First-principles data

We ran r²SCAN+rVV10 on a free-standing (111) film of 6 cation layers cut from polar orthorhombic (Pca21) Hf0.5Zr0.5O2 (polar axis c, Hf and Zr in alternate planes, 1×2 cell, with 2 × (OH⁻ added on the positive face and H⁺ added on the negative face), doped with 2 Y for Hf and 1 O vacancy per 91 Å² cell, dopants in the outermost cation layer at the polarization's negative face) (remark: not checked against measurements; includes a lasting rearrangement of the host) and found that its E_sol (from bixbyite Y2O3, releasing m-HfO2) is -0.756 eV per Y.